- Sr3LaP3 [R3c]: r2SCAN meta-GGA electronic permittivity 8.58
- CoNiBe2 [Fm-3m]: DFT (PBEsol) shear modulus 137 GPa, Young's modulus 339 GPa
- CsBa5Ta4Nb2O18 [P4/mmm]: r2SCAN meta-GGA bulk modulus 190 GPa
- HfTi3O8 [P-4m2]: r2SCAN+U net moment 0.0 μB/atom